Calculated properties

When NaYCl4 (P2/c) is calculated with r2SCAN+rVV10, the density is 2.64 g/cm³, the energy relative to competing phases is 9 meV per atom and the cohesive energy is 4.30 eV/atom.

We ran PBE on hexagonal ReO3 (No. 182) and found that its K0 is 173 GPa. Experimentally, ReO3 (phase not stated) has a bulk modulus of 192 GPa (low-pressure form, below 0.4 GPa).

When monoclinic Hf(AsO4)Cl (No. 15) is calculated with r2SCAN, the magnetization M is 0.00 μB/atom.

We ran r2SCAN+rVV10 on orthorhombic GdTe3 (No. 63) and found that its density is 7.40 g/cm³, its energy relative to competing phases is -20 meV per atom, its cohesive energy is 4.04 eV/atom and its DOS at the Fermi level is 0.20 per eV per atom.